indium zinc oxide (amorphous, 1 In per 2 Zn), In atom (neighbours O at 2.07, 2.12, 2.17 and 2.17 Å; nearest metal Zn at 3.09 Å; 1.96 Å from the defect) at an O vacancy (charge +1; the missing O was bonded to 4 In; nearest metals In at 1.9 Å, In at 2.0 Å, In at 2.5 Å, Zn at 2.9 Å and In at 3.0 Å) / r2SCAN meta-GGA (remark: not checked against measurements; a learned potential made the glass; it may ionize in a larger cell; this method's Ga and In couplings were 30 to 70% too small in two measured radicals; the isotropic part lacks core polarization; this form is never the stable one in HSE06) / Fermi contact term for ¹¹⁵In: 704 MHz / weakest principal hyperfine coupling to the indium-115 nucleus: 676 MHz / intermediate-magnitude principal value of the ¹¹⁵In hyperfine tensor: 682 MHz / ¹¹⁵In A-tensor principal value (largest by absolute value): 753 MHz
amorphous indium gallium zinc oxide with an atomic ratio of In:Ga:Zn = 2:1:2, In atom (neighbours O at 2.10, 2.11, 2.17, 2.24 and 2.25 Å; nearest metal In at 3.10 Å; 3.14 Å from the defect) at an O vacancy (charge +1; the missing O was bonded to 2 Ga and 1 Zn; nearest metals Ga at 1.7 Å, Zn at 2.0 Å, Ga at 2.3 Å, Zn at 3.0 Å and In at 3.1 Å) / r2SCAN meta-GGA (remark: not checked against measurements; a learned potential made the glass; it may ionize in a larger cell; this method's Ga and In couplings were 30 to 70% too small in two measured radicals; the isotropic part lacks core polarization; this form is never the stable one in HSE06) / Fermi contact term for ¹¹⁵In: 101 MHz / weakest principal hyperfine coupling to the indium-115 nucleus: 101 MHz / intermediate-magnitude principal value of the ¹¹⁵In hyperfine tensor: 101 MHz / ¹¹⁵In A-tensor principal value (largest by absolute value): 102 MHz
low-density a-InGaZnO4 model with ρ = 5.53 g·cm⁻³, In atom (neighbours O at 2.05, 2.05, 2.09, 2.13 and 2.46 Å; nearest metal In at 3.28 Å; 4.41 Å from the defect) at interstitial H (charge 0; as H on metal; nearest metals Zn at 1.8 Å, In at 2.2 Å, In at 3.0 Å, Zn at 3.1 Å and Zn at 3.3 Å) / HSE06 on r²SCAN geometries (remark: a learned potential made the glass; the structure isn't a minimum in HSE06; this method's Ga and In couplings were 30 to 70% too small in two measured radicals; the isotropic part lacks core polarization; this form is never the stable one in HSE06) / Fermi contact term for ¹¹⁵In: -78.2 MHz / weakest principal hyperfine coupling to the indium-115 nucleus: -73.3 MHz / intermediate-magnitude principal value of the ¹¹⁵In hyperfine tensor: -80.1 MHz / ¹¹⁵In A-tensor principal value (largest by absolute value): -81.4 MHz
amorphous indium gallium zinc oxide with an atomic ratio of In:Ga:Zn = 1:2:1, In atom (neighbours O at 2.05, 2.14, 2.16, 2.16 and 2.26 Å; nearest metal Ga at 2.97 Å; 2.91 Å from the defect) at interstitial H (charge 0; as H on metal; nearest metals Ga at 1.7 Å, Ga at 2.7 Å, In at 2.9 Å, Ga at 3.0 Å and Ga at 3.1 Å) / HSE06 on r²SCAN geometries (remark: a learned potential made the glass; this method's Ga and In couplings were 30 to 70% too small in two measured radicals; the isotropic part lacks core polarization; this form is never the stable one in HSE06) / Fermi contact term for ¹¹⁵In: -23.3 MHz / weakest principal hyperfine coupling to the indium-115 nucleus: -22.7 MHz / intermediate-magnitude principal value of the ¹¹⁵In hyperfine tensor: -23.5 MHz / ¹¹⁵In A-tensor principal value (largest by absolute value): -23.8 MHz